Li8Sb2O9 (P-1) by a learned potential, on a structure that the potential relaxed and DFT didn't -> volume by a learned potential, on a structure that it relaxed and DFT didn't 9.45 Å³ per atom, formation energy by a learned potential, on a structure that it relaxed and DFT didn't -2.132 eV per atom, energy above rivals by a learned potential, on a structure that it relaxed and DFT didn't 2 meV per atom
K2OsTaO6 (Fm-3m) by a learned potential, on a structure that the potential relaxed and DFT didn't -> volume by a learned potential, on a structure that it relaxed and DFT didn't 12.13 Å³ per atom, formation energy by a learned potential, on a structure that it relaxed and DFT didn't -2.144 eV per atom, energy above rivals by a learned potential, on a structure that it relaxed and DFT didn't 19 meV per atom
LiPbBr3 (R3c) by a learned potential, on a structure that the potential relaxed and DFT didn't -> volume by a learned potential, on a structure that it relaxed and DFT didn't 28.30 Å³ per atom, formation energy by a learned potential, on a structure that it relaxed and DFT didn't -1.238 eV per atom, energy above rivals by a learned potential, on a structure that it relaxed and DFT didn't 31 meV per atom
SmMoTe5 (P-1) by a learned potential, on a structure that the potential relaxed and DFT didn't -> volume by a learned potential, on a structure that it relaxed and DFT didn't 28.23 Å³ per atom, formation energy by a learned potential, on a structure that it relaxed and DFT didn't -0.740 eV per atom, energy above rivals by a learned potential, on a structure that it relaxed and DFT didn't 44 meV per atom
SrBeVN3 (Cc) by a learned potential, on a structure that the potential relaxed and DFT didn't -> volume by a learned potential, on a structure that it relaxed and DFT didn't 11.87 Å³ per atom, formation energy by a learned potential, on a structure that it relaxed and DFT didn't -1.021 eV per atom, energy above rivals by a learned potential, on a structure that it relaxed and DFT didn't 111 meV per atom
YPb (I41/amd) by a learned potential, on a structure that the potential relaxed and DFT didn't -> volume by a learned potential, on a structure that it relaxed and DFT didn't 28.01 Å³ per atom, formation energy by a learned potential, on a structure that it relaxed and DFT didn't -0.652 eV per atom, energy above rivals by a learned potential, on a structure that it relaxed and DFT didn't 28 meV per atom
TiSi (P213) by a learned potential, on a structure that the potential relaxed and DFT didn't -> volume by a learned potential, on a structure that it relaxed and DFT didn't 15.25 Å³ per atom, formation energy by a learned potential, on a structure that it relaxed and DFT didn't -0.430 eV per atom, energy above rivals by a learned potential, on a structure that it relaxed and DFT didn't 278 meV per atom; vs observed: TiSi (orthorhombic, Pnma): formation enthalpy -39.2 kcal/mol
CeY2O5 (C2/c) by a learned potential, on a structure that the potential relaxed and DFT didn't -> volume by a learned potential, on a structure that it relaxed and DFT didn't 14.47 Å³ per atom, formation energy by a learned potential, on a structure that it relaxed and DFT didn't -3.802 eV per atom, energy above rivals by a learned potential, on a structure that it relaxed and DFT didn't 124 meV per atom
NaCuGe2O6 (Cmmm) by a learned potential, on a structure that the potential relaxed and DFT didn't -> volume by a learned potential, on a structure that it relaxed and DFT didn't 9.83 Å³ per atom, formation energy by a learned potential, on a structure that it relaxed and DFT didn't -1.577 eV per atom, energy above rivals by a learned potential, on a structure that it relaxed and DFT didn't 119 meV per atom
Li9Ge2 (R-3m) by a learned potential, on a structure that the potential relaxed and DFT didn't -> volume by a learned potential, on a structure that it relaxed and DFT didn't 15.54 Å³ per atom, formation energy by a learned potential, on a structure that it relaxed and DFT didn't -0.274 eV per atom, energy above rivals by a learned potential, on a structure that it relaxed and DFT didn't 31 meV per atom
LiNbN2 (R-3m) by a learned potential, on a structure that the potential relaxed and DFT didn't -> volume by a learned potential, on a structure that it relaxed and DFT didn't 10.25 Å³ per atom, formation energy by a learned potential, on a structure that it relaxed and DFT didn't -0.971 eV per atom, energy above rivals by a learned potential, on a structure that it relaxed and DFT didn't 32 meV per atom
LiTiVO5 (Cmc21) by a learned potential, on a structure that the potential relaxed and DFT didn't -> volume by a learned potential, on a structure that it relaxed and DFT didn't 12.73 Å³ per atom, formation energy by a learned potential, on a structure that it relaxed and DFT didn't -2.670 eV per atom, energy above rivals by a learned potential, on a structure that it relaxed and DFT didn't 82 meV per atom